With PBEsol, we obtain for cubic AuMoZr$_{2}$ (Fm-3m, No. 225) (+1% biaxial strain in the (001) plane) (remark: without LO-TO splitting) a highest optical phonon frequency at Γ of 195 cm-1. Calculations on hexagonal Au$_{2}$MgSi$_{2}$Ti (P-6m2, No. 187) with MACE-MPA-0 (machine-learned potential) (remark: without LO-TO splitting) yield a highest optical phonon frequency at Γ of 264 cm-1. Calculations on K4CuP2S8 (P-1) with MACE-MPA-0+D3(BJ) (machine-learned potential) (remark: without LO-TO splitting) yield a highest optical phonon frequency at Γ of 553 cm-1. Calculations on orthorhombic GeO$_{4}$Sr$_{3}$ (Amm2, No. 38) with r²SCAN (remark: without LO-TO splitting) yield a highest optical phonon frequency at Γ of 566 cm-1. Calculations on hexagonal AgCu (P-6m2, No. 187) with LDA (remark: without LO-TO splitting) yield a highest optical phonon frequency at Γ of 228 cm-1. With PBEsol, we obtain for rhombohedral CaCl$_{6}$GeNa$_{2}$ (R3, No. 146) (-1.5% biaxial strain in the (0001) plane) (remark: without LO-TO splitting) a highest optical phonon frequency at Γ of 243 cm-1. Calculations on Si2CN4 (Aea2) (-0.5% biaxial strain in the (001) plane) with r2SCAN+D4 (remark: without LO-TO splitting) yield a highest optical phonon frequency at Γ of 2354 cm-1. With PBEsol, we obtain for hexagonal BO$_{3}$SbSr$_{3}$ (P6$_{3}$/mmc, No. 194) (remark: without LO-TO splitting) a highest optical phonon frequency at Γ of 1219 cm-1. Calculations on Hf3Ti2In (Cmmm) with PET-MAD-S 1.6 (machine-learned potential) (remark: without LO-TO splitting) yield a highest optical phonon frequency at Γ of 214 cm-1. Calculations on monoclinic OS$_{5}$SrTa$_{2}$ (Cm, No. 8) (+1% uniaxial strain along [001]) with PBEsol (remark: without LO-TO splitting) yield a highest optical phonon frequency at Γ of 553 cm-1. Calculations on Pb5SnS2Te4 (Pm) (-3.6% biaxial strain in the (100) plane, other dimensions held) with PET-OMAD-S (machine-learned potential) (remark: without LO-TO splitting) yield a highest optical phonon frequency at Γ of 199 cm-1. With r²SCAN, we obtain for orthorhombic ClCs$_{2}$Hg (Cmcm, No. 63) (remark: without LO-TO splitting) a highest optical phonon frequency at Γ of 118 cm-1.